DFT results

[hybrid DFT (HSE06)] NiRuScSi2 (I-4m2, no. 119), (1 0 0) surface, 11.5-Å-thick slab: calculated band gap = 0.00 eV
[r2SCAN+SOC] AgBaNaSe4Sn (I-4, no. 82): calculated widest gap near the Fermi level = 1.185 eV, calculated gap between filled and empty levels = 1.185 eV